| crystal | space group | case | theory | surface energy [J m-2] |
|---|---|---|---|---|
| Y4Hf3O12 | P-1 | (001) surface, ending in 2 O over Hf | r²SCAN | 1.4 |
| Yb2MgSi2 | P4/mbm | (110) surface, ending in half a plane of Mg over Yb | r²SCAN | 1.2 |
| Hf3BN2 | Immm | (001) surface, ending in HfN over HfB | r²SCAN | 2.7 |
| Sc₂HfN₂ (scandium hafnium nitride) | #166 | (011̄2) surface, Sc termination above N | r²SCAN | 1.8 |
| delta-Ni2Al3 | P-3m1 | (01-11) surface, ending in Al over Ni | r²SCAN | 1.8 |
| Mg₆Pd intermetallic | #63 | (001) surface, half a layer of Mg termination above Mg | r²SCAN | 1.0 |
| K₃Mo₂Br₉ (potassium molybdenum bromide) | #176 | (0001) surface, K termination above 3 Br | r2SCAN+U+rVV10 | 0.2 |
| Sr₃Zn₃Al intermetallic | #12 | (001) surface, SrZn termination above SrZn and Sr | r²SCAN | 0.6 |
| Y2NiRu | P4/mmm | (100) surface, ending in half a plane of NiRu over 2 Y | r²SCAN | 1.8 |
| Y₃Cu₃Sb₄ (yttrium copper antimonide) | #220 | (110) surface, half a layer of Sb termination above YCu | r²SCAN | 1.1 |
| NiAlCr₄S₈ (nickel aluminum chromium sulfide) | #216 | (310) surface, NiCrS₂ (out of NiAlCr₂S₄) termination above half a layer of Cr₂S₄, AlCrS₂ (out of NiAlCr₂S₄) and Cr₂S₄ | r²SCAN | 0.8 |
| MgB₇ (magnesium boride) | #74 | (110) surface, half a layer of Mg termination above 2 B | r²SCAN | 3.0 |
| Sc₂PdCu intermetallic | #123 | (100) surface, half a layer of Sc termination above PdCu | r²SCAN | 1.8 |
| Ba4Hf3O10 | I4/mmm | (001) surface, ending in O over Ba | r²SCAN | 0.6 |
| half-Heusler GdPtSb | - | (110) surface, GdPtSb termination above GdPtSb | r²SCAN | 1.2 |
| AgIn₂SbTe₂ | #119 | (112) surface, InTe termination above AgSb | r2SCAN+rVV10 | 0.6 |